Simulation summary

| compound | space group | theory | short-range HFX fraction αSR (tuned) [%] | ⟨r²⟩ − ⟨r⟩² of the Wannier function used for tuning [Å²] |
|---|---|---|---|---|
| ordered Mg0.5Zn0.5SiP2 | C2 | an optimally tuned hybrid (PBE-based) | 25.4 | 2.74 |
| In3Ir4Sb3Te6 | R3 | an optimally tuned hybrid (PBE-based) | 8.9 | 2.21 |
| CuAlTe2 | I-42d | an optimally tuned hybrid (PBE-based) | 25.6 | 5.31 |
| ZnIn2GeN4 | I-4 | an optimally tuned hybrid (PBE-based) | 18.9 | 2.08 |